{"compound": "Li₈Se₃O", "space_group": "Pm3̄m", "method": "PBEsol", "remark": "doubtful", "hole mass (harmonic mean over directions) [m_e]": 0.848, "Poisson's ratio (Hill average)": 0.405}
{"compound": "InAl3As4", "space_group": "P-43m", "method": "r²SCAN", "hole mass (harmonic mean over directions) [m_e]": 0.249}
{"compound": "TiSiC₂", "space_group": "R3m", "method": "PBEsol", "hole mass (harmonic mean over directions) [m_e]": 1.372, "shear modulus (Hill average) [GPa]": 67.74, "Young's modulus (Hill average) [GPa]": 181.7, "elastic constant C11 [GPa]": 353.5, "elastic constant C12 [GPa]": 112.8}
{"compound": "hexagonal lanthanum oxysulfide", "method": "PBE+D3(BJ)", "hole mass (harmonic mean over directions) [m_e]": 1.661}
{"compound": "AlBAs₂", "space_group": "P4̄m2", "system": "+2% equibiaxial strain in (001)", "method": "r²SCAN", "hole mass (harmonic mean over directions) [m_e]": 0.229, "energy relative to the unstrained cell [meV/atom]": 7.707, "mean in-plane stress, positive in tension [GPa]": 3.379}
{"compound": "ordered Al₀.₅Ga₀.₅N", "space_group": "R3̄m", "method": "optB86b-vdW", "remark": "doubtful", "hole mass (harmonic mean over directions) [m_e]": 0.885}
{"compound": "rock-salt barium telluride", "method": "PBE+D3(BJ)", "hole mass (harmonic mean over directions) [m_e]": 0.386}
{"compound": "GaAlP2", "space_group": "P-4m2", "system": "+3.6% biaxial strain in the (110) plane", "method": "r²SCAN", "hole mass (harmonic mean over directions) [m_e]": 0.274, "energy relative to the unstrained cell [meV/atom]": 22.21, "mean in-plane stress, positive in tension [GPa]": 4.747}
{"compound": "Li3Sb", "space_group": "Fm-3m", "system": "+1.6% biaxial strain in the (001) plane", "method": "PBEsol+D3(BJ)", "hole mass (harmonic mean over directions) [m_e]": 0.261, "energy relative to the unstrained cell [meV/atom]": 1.576, "mean in-plane stress, positive in tension [GPa]": 0.928}
{"compound": "Mg₂HgSSe₂", "space_group": "I4̄m2", "method": "PBEsol+D3", "hole mass (harmonic mean over directions) [m_e]": 0.365}
{"compound": "KO₃Br", "space_group": "R3m", "method": "PBEsol", "hole mass (harmonic mean over directions) [m_e]": 1.349, "shear modulus (Hill average) [GPa]": 14.60, "Young's modulus (Hill average) [GPa]": 35.66, "elastic constant C11 [GPa]": 48.69, "elastic constant C12 [GPa]": 14.63}
{"compound": "ordered Mg₀.₅Hg₀.₅S", "space_group": "P4̄m2", "method": "LDA", "hole mass (harmonic mean over directions) [m_e]": 0.329}